We ran r2SCAN-D4/SMD//B3LYP-D4 on the aqueous oxidation of the Si-Si bond of Si(OH)3-SiH3 (a cluster model of silicon) by H2O2 with F⁻ (stepwise oxidation mechanism, with 3 additional explicit waters, etchant as a preformed complex at 1 M) (remark: this method missed its lab check) and found that its Gibbs energy barrier at 25 °C (largest rise from the reactants or any minimum reached first) is 48.2 kJ/mol and its log10 of the Eyring rate per bond in s⁻¹ (25 °C, 1 mol/L of preassociated etchant) is 4.3.